[r2SCAN with HSE06 band edges] ordered Hf0.5Zr0.5O2 (P-1), Pd substituting for Hf, atomically ordered alloy (remark: a charge may not be stable): zero-phonon transition energy for electron capture by the q = -1 defect = 2.84 eV, lattice relaxation energy for electron capture by the -1 charge state = 1.84 eV, mean energy of the phonons coupled to electron capture by a center of charge -1 = 40 meV, classical electron capture barrier ΔEb (initial charge -1) = 0.14 eV, photoluminescence linewidth at 300 K for recombination of a conduction-band electron with the defect in charge state -1 = 0.79 eV
[transition-state theory on RPBE//r2SCAN+rVV10] low-cristobalite SiO2(101) with 4.9 NH2 per square nanometre, etch step (*O)3SiF + HF(g) → (*O)2SiF2 + *OH (HF breaking the Si-O back bond, with a neighbouring group of the surface as the proton's relay), computational cell spanning 1.63 nm² in the surface plane (remark: r2SCAN+rVV10 missed its lab check on barriers; the surface is metastable, as it has a lower form): log base 10 of the number of barrier crossings per second per open site from the gas at 25 °C and 1 Torr = -13.8, log base 10 of the number of barrier crossings per second per open site from the gas at 250 °C and 1 Torr = -7.0, log base 10 of the number of barrier crossings per second per open site from the gas at 600 °C and 1 Torr = -3.3, log₁₀ of the surface reaction rate constant k (s⁻¹) from the adsorbed state at 25 °C = -10.3, log₁₀ of the surface reaction rate constant k (s⁻¹) from the adsorbed state at 250 °C = -0.6, log₁₀ of the surface reaction rate constant k (s⁻¹) from the adsorbed state at 600 °C = 4.5